Computed values

When the point defect S(N) (3-fold site) in trigonal MgSiN2 (P3m1, trigonal) (1 in every 18 substituted) is calculated with MACE-MPA-0 (machine-learned potential), the substitution energy is 0.95 eV.